Computed values

PBEsol+DMFT gives orthorhombic Cu2SrO3 (space group Cmmm) (-3% uniaxial strain parallel to [001]) a max. long-lived d moment (PM state) of 0.799 Bohr magnetons and a max. instantaneous d moment of 0.922 Bohr magnetons.
PBEsol+DMFT predicts that orthorhombic NbGe (space group Immm) has a max. long-lived d moment (PM state) of 0.000 Bohr magnetons, a max. instantaneous d moment of 1.741 Bohr magnetons and an effective mass enhancement of 1.106.
PBEsol+DMFT gives Co4N (space group Pm-3m) a max. long-lived d moment (PM state) of 1.683 Bohr magnetons and a max. instantaneous d moment of 1.897 Bohr magnetons.
PBEsol+DMFT gives hcp Ni (space group P63/mmc) (-1.5% uniaxial strain along [0001]) a max. long-lived d moment (PM state) of 0.324 Bohr magnetons, a max. instantaneous d moment of 1.040 Bohr magnetons and an effective mass enhancement of 2.242.
PBEsol+DMFT predicts that In2VCl5Br (space group I4mm) has a max. long-lived d moment (PM state) of 1.804 Bohr magnetons, a max. instantaneous d moment of 2.291 Bohr magnetons and an effective mass enhancement of 3.610.
PBEsol+DMFT predicts that tetragonal Ni2PtMnW2 (space group P4mm) (biaxially strained by -1.6% in the (100) plane) has a max. long-lived d moment (PM state) of 2.479 Bohr magnetons and a max. instantaneous d moment of 2.982 Bohr magnetons.
PBEsol+DMFT predicts that TiRuCoCu (space group Pmmm) has a max. long-lived d moment (PM state) of 0.674 Bohr magnetons, a max. instantaneous d moment of 1.595 Bohr magnetons and an effective mass enhancement of 1.776.
PBEsol+DMFT predicts that orthorhombic Ir2Co3PtFe2 (space group Pmmm) has a max. long-lived d moment (PM state) of 1.753 Bohr magnetons, a max. instantaneous d moment of 2.370 Bohr magnetons and an effective mass enhancement of 2.587.